## Si(100)-(2×1):H surface (one H per dimer atom) after substitution of Br for H at 1.7 sites/nm², recoil ejection of Br from the surface, kick along the outward normal to the Br atom, which has 1 Br-Si bond to the surface and is outermost, 1.18 nm² cell at 0 K, one trajectory after a recoil of 4.947 eV
r²SCAN molecular dynamics results
kinetic energy of the Br along the normal (at 16.19 fs): 4.13 eV
kinetic energy of the Br along the normal (at 33.79 fs): 3.00 eV
kinetic energy of the Br along the normal (at 53.59 fs): 2.02 eV
kinetic energy of the Br along the normal (at 77.79 fs): 1.23 eV
kinetic energy of the Br along the normal (at 110.79 fs): 0.79 eV

## H_i near the o-Hf0.5Zr0.5O2(100)/a-SiO2 interface, 0.9 Å into the amorphous SiO2 from interface 1, bonded to 1 O at charge +1, bonded to 1 Si at charge -1
hybrid DFT (HSE06) results
remark: one site in one model; the H stays a proton, with its electrons on the stack's own atoms; this method missed its lab check
effective correlation energy U (charge 0): -2.96 eV

## the reaction SiF2* → SiF* + F* on Si-terminated tetragonal MoSi2(112)
harmonic transition-state theory on RPBE//rev-vdW-DF2 results
remark: the surface itself rearranges
log10 of the forward rate constant in s⁻¹ (200 °C): 4.9
log10 of the forward rate constant in s⁻¹ (300 °C): 6.2
log10 of the forward rate constant in s⁻¹ (400 °C): 7.1
log10 of the backward rate constant in s⁻¹ (300 °C, per site at unit coverages): 4.3
log10 of the reaction probability per collision from the gas (300 °C): -0.3

## Mo(110)-(2×1)-O (θ = 1/2, 3-fold hollow sites), C atom (in C5H7O2; bonded to 3 H and C; one of 2 alike) of reacted acetylacetone (enol) (split into C5H7O2 (on Mo) and H (on Mo)), coverage 0.89 per nm²
PBEsol ΔSCF on r²SCAN+rVV10 geometries results
remark: its lab check passed, but had no case like this; other products may be lower
core-level C 1s binding energy (from the Fermi level, calibrated to one measured line): 285.17 eV

## Cr-for-Al substitution at the (10-10) 180° domain wall of wurtzite-structure AlN, the zigzag inversion boundary IDB*, charge 0, one defect per 93 Å² of wall, wall moving held flat
PBEsol on r²SCAN+rVV10 geometries results
remark: not checked against measurements
barrier for the wall to step through the defect (easier direction): 2.577 eV
barrier for the wall to step through the defect (harder direction): 2.832 eV
highest overall climb for the wall to pass the defect (easier direction): 3.129 eV
highest overall climb for the wall to pass the defect (harder direction): 3.135 eV
barrier for the same area of wall without the defect: 2.868 eV

## β-trisilicon tetranitride, defect pair of C substituting for N and a N vacancy, charge -1, spin 1/2, on the N site with 3 Si at a mean 1.73 Å and the N site with 3 Si at a mean 1.74 Å, about Cs symmetry, nucleus: N with 3 Si at 1.72 to 1.78 Å, 4.55 Å from the atom with the most spin
DD-PBE0 on HSE06 geometries results
isotropic ¹⁴N hyperfine coupling a: 17.9 MHz
axial ¹⁴N hyperfine coupling b (A∥ = a + 2b): 2.52 MHz
quadrupole coupling eQVzz/h of ¹⁴N: -2.31 MHz
net spin on the atom (in its Voronoi cell): 0.051 electrons

## dried amorphous SiO2, with strained, exposed Si and 1.4 free OH per nm², S atom (in CH3O3S; bonded to 3 O and C) of reacted MeSO3H (split into CH3O3S (on Si) and H (on O)), coverage 0.69 per nm²
PBEsol ΔSCF on r²SCAN+rVV10 geometries results
remark: its lab check passed, but had no case like this; one small patch, and a learned potential made the glass; the surface is metastable, as it has a lower form; other products may be lower
core-level S 2p3/2 binding energy (from the vacuum level of the adsorbate-free surface, calibrated to one measured line): 174.54 eV

## gaseous SiH2(C2H4), name: (ethylene)dihydridosilicon
PBE0-D3(BJ)//ωB97X-D3(BJ) results
remark: not checked against measurements
vertical ionization energy: 9.18 eV
adiabatic ionization energy: 8.31 eV

## gaseous In(PH3)⁺, singlet, cation of: (phosphine)indium
ωB97X-D3(BJ) results
Hirshfeld charge on the In atom: 0.70 e
Hirshfeld charge on the phosphine ligand: 0.30 e

## isolated B⁰–La⁰ atom pair, lowest electronic state found, classical scattering by the repulsive part of the potential, by centre-of-mass energy
scalar-relativistic ωB97M-V results
remark: not checked against measurements
momentum-transfer cross section (at 100 eV): 2.84 Å²
momentum-transfer cross section (at 300 eV): 1.58 Å²
momentum-transfer cross section (at 1000 eV): 0.727 Å²
momentum-transfer cross section (at 3000 eV): 0.309 Å²

## the gas-phase dissociation GaMe(NMe2)2 → GaMe(NMe2) + NMe2
r²SCAN-D4//ωB97X-D3(BJ) results
remark: not checked against measurements
bond dissociation energy at 0 K: 2.91 eV

## a free-standing (111) film of 2 cation layers cut from polar orthorhombic (Pca21) Hf0.5Zr0.5O2, polar axis c, Hf and Zr in alternate planes, with 1 × (F⁻ added on the positive face and O replaced by F on the negative face) per 45 Å² cell
r²SCAN+rVV10 results
remark: not checked against measurements
change from the bulk in the spacing between cation layers 1 and 2 (counted from the polarization's positive face): -0.1 %

## amorphous In-Ga-Zn-O (In:Ga:Zn = 1:3:6), Ga atom (bonded to 5 O; 3.62 Å from the defect) at an O vacancy (charge +2; the missing O was bonded to 1 In and 3 Zn; nearest metals Zn at 2.2 Å, In at 2.4 Å, Zn at 2.8 Å, Ga at 3.0 Å and Zn at 3.0 Å)
DFT (r2SCAN) results
remark: such values missed their lab check; a learned potential made the glass
quadrupole coupling C_Q of ⁷¹Ga: -20.1 MHz
field-gradient asymmetry η: 0.63

## amorphous Al2O3 surface with an OH density of 7.2 nm⁻², reaction O-H* + MoCl5 → O-MoCl4* + HCl, 1.11 nm² cell
HSE06-D3(BJ)//r²SCAN+rVV10 results
remark: r2SCAN+rVV10 missed its lab check on barriers; a higher saddle may lie on the way; one patch of a glass that a learned potential made; other bonds change too; the slab has a lower form
transition-state energy (relative to the separated reactants): -1.45 eV

## gas-phase ion-pair formation e⁻ + TiCl3(NMe2) → TiCl2(NMe2)⁺ + Cl⁻ + e⁻
ωB97M-V//ωB97X-D3(BJ) results
remark: not checked against measurements
thermochemical threshold energy at 0 K: 8.12 eV

## LaAlO3 with an amorphous structure, reaction La-O + HF → La-F + H-O of one molecule with one La-O bond, at one 2.53 Å bond picked for a low transition state, with the attacked La bonded to 6 O, and the leaving O to 1 Al and 3 La at angles of 96°, 98° and 174° to the bond
rev-vdW-DF2 on r²SCAN+rVV10 geometries results
remark: the same calculation in r2SCAN+rVV10 missed its lab check on reaction energies; a learned potential made the glass; other bonds change too; the search is unsure in glasses with a metal; the molecule falls apart with no barrier; the attacked bond doesn't fully break
reaction energy (from the free gas and the empty glass, negative if favourable): -1.80 eV

## step Al(Me-amd)I2_ads → Al(Me-amd)I_ads + I_ads over Al/Sc-terminated Al3Sc(111), Me-amd: N,N'-dimethylacetamidinate
RPBE//rev-vdW-DF2 results
remark: an adsorbate has partly split
activation barrier from the adsorbed reactant: 0.07 eV

## reduced-density amorphous InGaZnO4 (ρ = 4.75 g cm⁻³), O atom (bonded to 1 In, 1 Ga and 1 Zn; to 2 In and 1 Ga without the defect; 3.34 Å from the defect) at an O vacancy (charge 0; the missing O was bonded to 3 In and 1 Ga; nearest metals In at 1.6 Å, In at 2.2 Å, In at 2.5 Å, Ga at 2.6 Å and Zn at 3.4 Å)
LAK on r²SCAN geometries results
remark: such values missed their lab check; a learned potential made the glass
quadrupole coupling C_Q of ¹⁷O: 4.15 MHz

## the aqueous cleavage of the Si-N bond of Si(NH2)2F-NHSiH3 (a cluster model of silicon nitride) by H3PO4, 4 further explicit waters, etchant at 1 mol/L, associative path
r²SCAN-D4/SMD//B3LYP-D4 results
remark: this method missed its lab check; in ωB97M-V/SMD it lies below a neighboring minimum, so is no barrier from that side
Gibbs energy of the fourth transition state relative to the separated reactants (H transfer, 25 °C): -71.8 kJ/mol

## Os2Al3 in I4/mmm, #139, osmium-on-aluminum-site plus aluminum monovacancy pair
DFT-PBEsol results
remark: the same calculation in r2SCAN missed its lab check on diffusion in compounds; its lowest form is Os vacancy plus 2 × Os on Al's site; uses lower magnetic states in which it wasn't relaxed
migration barrier (in the basal plane): 1.61 eV
activation energy of diffusion, formation plus migration (in the basal plane, stoichiometric crystal at 300 °C): 4.49 eV
saddle-point energy relative to the unreconstructed defect (in the basal plane): 0.92 eV

## beryllium telluride in F-43m, #216, shear displacement of 1/2[1-10] across the (110) slip plane
HSE06 on r²SCAN geometries results
remark: not checked against measurements; the true top may lie between two points
unstable stacking fault energy (also relaxed sideways): 876 mJ/m²

## amorphous Ga-Zn oxide (Ga:Zn = 5:1), O atom (bonded to 4 Ga; to 3 Ga without the defect; 3.41 Å from the defect) at an O vacancy holding one H (charge -1; as H on metal; the missing O was bonded to 3 Ga; nearest metals Ga at 1.5 Å, Ga at 1.7 Å, Ga at 1.9 Å, Ga at 3.3 Å and Ga at 3.5 Å)
DFT (r2SCAN) results
remark: such values missed their lab check; a learned potential made the glass; metals trap two of the electrons, and in HSE06 such forms are almost never as stable as charge +1
quadrupole coupling C_Q of ¹⁷O: -1.70 MHz
field-gradient asymmetry η: 0.51

## amorphous In-Ga-Zn-O (In:Ga:Zn = 2:1:2), O atom (bonded to 1 Ga and 2 Zn at 1.80 to 1.94 Å), defect-free, quenched sample 4
LAK on r²SCAN geometries results
remark: such values missed their lab check; a learned potential made the glass; the sign means little, as η is near 1
quadrupole coupling C_Q of ¹⁷O: 4.51 MHz

## O–P bond scission of PO* to O* + P* over the Si termination of Mo3Si(110)
harmonic transition-state theory on rev-vdW-DF2 results
remark: this method missed its lab check on barriers; the saddle has no imaginary mode on a rigid slab
log10 of the forward rate constant in s⁻¹ (200 °C): 11.2
log10 of the forward rate constant in s⁻¹ (300 °C): 11.5
log10 of the forward rate constant in s⁻¹ (400 °C): 11.7
log10 of the backward rate constant in s⁻¹ (300 °C, per site at unit coverages): 4.3

## Cu in Fm-3m, Mo migration by the vacancy mechanism, on Cu's site, paired with a vacancy of Cu
DFT (r2SCAN) results
Bader charge of Mo (at the transition state): 0.66 e
magnetic moment of Mo (at the transition state): 1.73 μB
relaxation volume (at the transition state): 2.2 Å³
shortest Mo-Cu distance (at the transition state): 2.43 Å

## α-germanium, substitutional Hg, net spin 2 μB at charge 0 and 1 μB at charge -1
HISS results
remark: the spin is unsure; such values missed their lab check
relaxation energy (charge 0, from the geometry of charge -1): 0.06 eV
Huang Rhys factor (charge 0, from the geometry of charge -1): 6.9
effective phonon energy (charge 0, along the 0/-1 configuration coordinate): 9 meV
relaxation energy (charge -1, from the geometry of charge 0): 0.08 eV
Huang Rhys factor (charge -1, from the geometry of charge 0): 5.7
effective phonon energy (charge -1, along the 0/-1 configuration coordinate): 14 meV

## gaseous W(CO)(PH3), name: carbonyl(phosphine)tungsten
ωB97M-V without VV10//ωB97X-D3(BJ) results
remark: not checked against measurements
mean static electronic polarizability: 16.5 Å³

## gas-phase dissociative ionization e⁻ + Htfac → tfac + H⁺ + 2 e⁻, parent molecule: trifluoroacetylacetone (enol), tfac: the neutral radical of the trifluoroacetylacetonato ligand
PBE0-D3(BJ)//ωB97X-D3(BJ) results
thermochemical threshold energy at 0 K: 17.64 eV

## 3-atom copper cluster adsorbed on the hydrogen-passivated Si0.5Ge0.5(100)-(2×1) surface (one H on every dimer atom), lowest flat-lying form
r²SCAN+rVV10 results
remark: the flat form isn't level
shortest Cu-Cu distance within the cluster: 2.36 Å
shortest distance to a surface H atom: 1.71 Å
net Bader charge on the cluster: 0.09 e
net Hirshfeld spin moment on the cluster: 0.2 μB
adhesion energy against the free cluster frozen in this shape (positive if bound): 4.04 eV

## Si-centred dangling bond with O₂Si back-bonds near the interface of SiO2 on Si(001), model #2, 0.9 Å into the amorphous SiO2 from interface 1, total charge -1, reaction: Si-H + H in a bond of the channel → bare Si + H2
HISS results
remark: one path at one site in one model; the bonds that change differ from those named; an end point may not be fully relaxed; the same calculation in HSE06 missed its lab check
energy of the initial state relative to the neutral dangling bond alone, H2 in the gas and an electron at the conduction edge of Si: 0.02 eV

## 2H-molybdenum(IV) sulfide in P63/mmc, #194, Bi substituting for S
G0W0@r²SCAN + r²SCAN+rVV10 relaxation energies results
remark: spin-orbit coupling matters here, and is left out; not converged with the cell's size; not checked against measurements
transition level above valence band (0/-1): 0.28 eV

## 2H-tungsten disulphide in P63/mmc, #194, B substituting for S
r²SCAN+rVV10 results
unpaired electrons (charge 0): 1
unpaired electrons (charge -1): 0.0
local moment on the B atom (charge 0, in its PAW sphere): 0.06 μB